First-principles data

r²SCAN+rVV10 gives the band of the Zn-C stretch of CH2 bonded to C and Zn (mixed with the Ga-O stretch of O bonded to Ga, In and Zn; one mode per cell) at the reacting site before the step O-H* + O-ZnEt* → (O)2Zn* + C2H6 (earlier: ZnEt2 binds at O-H and loses Et as C2H6) on amorphous InGaZnO4 with 6.9 OH/nm² (cell area 1.2 nm²) (remark: one small patch, and a learned potential made the glass) an average length of the stretching bonds of 1.928 Å, a Cartesian interatomic force constant along the bond of 11.8 eV/Å² and a share of the assigned vibration in the band of 48 %.

rev-vdW-DF2 gives the band of the symmetric C-H stretch of CH3 bonded to O (one mode per cell) at the reacting site before the step OMe* → H2C=O* + H* (earlier: OMe is adsorbed alone) on clean Mo(110) surface (cell area 1.1 nm²) an average length of the stretching bonds of 1.101 Å.